Within PBEsol on r2SCAN+rVV10 geometries, a freestanding (111)-oriented Hf0.5Zr0.5O2 thin film 5 cation layers thick, cut from the ferroelectric orthorhombic Pca2_1 phase (polar axis c, Hf and Zr in alternate planes, at -3% biaxial strain, with 1 × (OH⁻ added on the positive face and H⁺ added on the negative face) per 43 Å² cell) (remark: not checked against measurements; rough, as the bare film leaves this phase) is found to have a total-energy change per pair of compensating surface charges, relative to the bare film, with H2O consumed (negative if favored) of -1.559 eV. Within one-shot HSE06 on r2SCAN+rVV10 orbitals and geometries, a free-standing ZrO2 slab (parent phase: tetragonal P42/nmc, orientation: (100), cation layers: 8) (indexed on a 3.6 × 3.6 × 5.2 Å cell, with 4 H2O taken up on each face per 37 Å² cell) (remark: the same calculation in r2SCAN+rVV10 missed its lab check; rough, as the bare film leaves this phase) is found to have a total-energy change on adsorption per H2O added to the pristine slab (negative if stabilizing) of -0.891 eV. a freestanding (011)-oriented HfO2 thin film 8 cation layers thick, cut from the ferroelectric orthorhombic Pca2_1 phase (polar axis c, with 1 × (O replaced by 2 Cl) on each face per 37 Å² cell) was studied in LDA on r2SCAN+rVV10 geometries (remark: not checked against measurements; includes the effect of the field from its faces' net charge; it may have no barrier to the lower form; rough, as the bare film leaves this phase; only metastable), where its reaction energy relative to the bare film per O replaced by 2 Cl, consuming HCl and releasing H2O (negative if favorable) equals -1.616 eV.